First-principles data

At the r²SCAN level, Mo₁₆Ni₃₁Sn (Fmm2, orthorhombic) shows a magnetization M of 0.00 μB/atom.

According to r²SCAN, AlCu₆Li₃ (P2₁/m, monoclinic) has a G of 37 GPa and an E of 95 GPa.